First-principles data

| compound | case | theory | remark | reactive adsorption energy from the gas (negative if exothermic) [eV] |
|---|---|---|---|---|
| acetic acid adsorbed on Si(100)-(2×1), with one H on each dimer atom | coverage 0.85 per nm², reacted: 1 of its O on 1 Si, 1 of its C on 1 Si, inserted into a surface bond, and in the surface 1 Si-Si bond opened | RPBE-D3//r²SCAN+rVV10 | not checked against measurements; other products may be lower | -0.26 |
| SiMeCl3 adsorbed on amorphous HfO2 with 6.7 OH per nm² | coverage 0.84 per nm², reacted: split into SiCH3Cl2 (on O) and Cl (on Hf), 1 Si-Cl bond opened | r²SCAN+rVV10 | not checked against measurements; one small patch, and a learned potential made the glass; other products may be lower | -2.03 |
| hexafluoroacetylacetone (enol) adsorbed on amorphous InGaZnO4 with 6.9 OH per nm² | coverage 0.86 per nm², reacted: split into C5HO2F6 (on Ga) and H (on O), 1 O-H bond opened | RPBE-D3//r²SCAN+rVV10 | not checked against measurements; one small patch, and a learned potential made the glass; the surface is metastable, as it has a lower form; other products may be lower | -1.53 |
| ZrCp(NMe2)3 adsorbed on amorphous SiO2 with 4.1 OH per nm² | coverage 0.69 per nm², reacted: ZrC11H24N3 (with H from the surface, on O) | r²SCAN+rVV10 | this method missed its lab check; one small patch, and a learned potential made the glass; the surface is metastable, as it has a lower form; other products may be lower | -2.26 |
| GaMe3 adsorbed on TiN(111), with a full layer of O in the places of the next N | coverage 1.08 per nm², reacted: split into GaC2H6 (on O) and CH3 (on Ti), 1 Ga-C bond opened | vdW-DF2 | not checked against measurements; an idealized termination; other products may be lower | -1.57 |
| SiH4 adsorbed on bare wurtzite-phase ZnO(10-10) | coverage 0.75 per nm², reacted: split into SiH3 (on O) and H (on Zn), 1 Si-H bond opened | HSE06-D3//r²SCAN+rVV10 | not checked against measurements; other products may be lower | -1.67 |
| SiCl2 adsorbed on the clean Cu(111) surface | coverage 1.14 per nm², reacted: split into SiCl (on Cu) and Cl (on Cu), 1 Si-Cl bond opened | rev-vdW-DF2 | the same calculation in r2SCAN+rVV10 missed its lab check; other products may be lower | -1.97 |
| SiH4 adsorbed on the clean Ru(10-10) surface | coverage 1.09 per nm², reacted: split into SiH (on Ru) and 3 × H (on Ru), 3 Si-H bonds opened | r²SCAN+rVV10 | this method missed its lab check | -4.21 |
| hexafluorobutadiene adsorbed on Si0.5Ge0.5(100)-(2×1), with one H on each dimer atom | coverage 0.82 per nm², reacted: 1 of its C on 1 Ge, 1 of its C on 1 Si, inserted into a surface bond, and in the surface 1 Ge-Si bond opened | RPBE-D3//r²SCAN+rVV10 | not checked against measurements; one random arrangement of the alloy; other products may be lower | -0.57 |
| MeSO3H adsorbed on hydroxylated anatase TiO2(001), with 4.7 terminal OH per nm² | coverage 0.78 per nm², reacted: split into CH3SO3 (on Ti) and H (on O), 1 O-H bond opened | r²SCAN+rVV10 | not checked against measurements; the real surface's reconstruction is left out; other products may be lower | -1.62 |
| CO/cubic TaN(100) adsorption system (bare surface, distorted) | coverage 0.65 per nm², reacted: CNO (with N from the surface, on Ta) | vdW-DF2 | the same calculation in r2SCAN+rVV10 missed its lab check; the thin slab distorts; the surface is metastable, as it has a lower form; other products may be lower | -1.68 |
| amorphous Al2O3 bearing 7.2 OH per nm², with adsorbed SiCl2 | coverage 0.90 per nm², reacted: SiOHCl2 (with OH from the surface, on Al) | r²SCAN+rVV10 | not checked against measurements; one small patch, and a learned potential made the glass; the surface is metastable, as it has a lower form; other products may be lower | -2.04 |
| MeSO3H adsorbed on amorphous Si2N2O with 1.7 NH2, 3.4 OH and 3.4 NH per nm² | coverage 0.85 per nm², reacted: split into CH3SO3 (unbound) and H (on N), 1 O-H bond opened | RPBE-D3//r²SCAN+rVV10 | not checked against measurements; one small patch, and a learned potential made the glass; the surface is metastable, as it has a lower form; other products may be lower | -1.39 |
| AlMe3 adsorbed on InP(100)-(2×2), ending in P dimers with one H each | coverage 0.72 per nm², reacted: split into AlC2H6 (on P) and CH3 (on P), 1 Al-C bond opened | r²SCAN+rVV10 | not checked against measurements; counts from the monomer, though the vapour can be largely dimers; other products may be lower | -2.12 |
| SOCl2 adsorbed on bare Ir(111) | coverage 0.98 per nm², reacted: split into SO (on Ir) and 2 × Cl (on Ir), 2 S-Cl bonds opened | r²SCAN+rVV10 | this method missed its lab check | -4.94 |
| H2O2 adsorbed on a free monolayer of MoS2, with one top S in 16 missing | coverage 0.72 per nm², reacted: split into O (on Mo) and OH2 (unbound), 1 O-O and 1 O-H bonds opened and 1 O-H bond formed | rev-vdW-DF2//r²SCAN+rVV10 | not checked against measurements; other products may be lower | -5.49 |
| WCl6 adsorbed on the clean m-ZrO2(-111) surface | coverage 0.75 per nm², reacted: split into WCl5 (on O and Zr) and Cl (on Zr), 1 W-Cl bond opened | HSE06-D3//r²SCAN+rVV10 | not checked against measurements; other products may be lower | -3.84 |
| AlMe2Cl adsorbed on bare β-Si3N4(0001) | coverage 0.67 per nm², reacted: split into Al (on N), 2 × CH3 (on Si) and Cl (on Si), 2 Al-C and 1 Al-Cl bonds opened | ωB97M-V//r²SCAN+rVV10 | not checked against measurements; counts from the monomer, though the vapour can be largely dimers; the surface is metastable, as it has a lower form; other products may be lower | -7.41 |
| Ga(CH3)3* on clean Cu2O(111) | coverage 0.81 per nm², reacted: split into GaC2H6 (on O) and CH3O (with O from the surface, unbound), 1 Ga-C bond opened | HSE06-D3//r²SCAN+rVV10 | not checked against measurements; other products may be lower | -2.47 |
| HBr adsorbate on the (010) face of fluorinated β-Ga2O3, 2.9 terminal F/nm² and 8.7 bridging F/nm² | coverage 0.73 per nm², reacted: split into Br (on Ga) and H (on F), 1 Br-H bond opened | HSE06-D3//r²SCAN+rVV10 | not checked against measurements; the surface is metastable, as it has a lower form; other products may be lower | -1.01 |
| MgCp2 adsorbed on Ge(100)-(2×1), with one Cl on each dimer atom | coverage 0.78 per nm², reacted: MgC10H10Cl (with Cl from the surface, on Cl and Ge), 4 Mg-C bonds opened | rev-vdW-DF2//r²SCAN+rVV10 | not checked against measurements; other products may be lower | -0.91 |
| iPrOH adsorbed on bare Ta(110) | coverage 0.81 per nm², reacted: split into C3H7O (on Ta) and H (on Ta), 1 O-H bond opened | rev-vdW-DF2 | the same calculation in r2SCAN+rVV10 missed its lab check; other products may be lower | -3.42 |
| H2 adsorbed on the clean Mo(110) surface | coverage 0.89 per nm², reacted: split into 2 × H (on Mo), 1 H-H bond opened | vdW-DF2 | the same calculation in r2SCAN+rVV10 missed its lab check; other products may be lower | -1.01 |